| crystal | space group | theory | resistivity times mean free path along worst axis [×10⁻¹⁶ Ω m²] |
|---|---|---|---|
| Pd6Ca2P | C2/m, monoclinic | r2SCAN | 27.1 |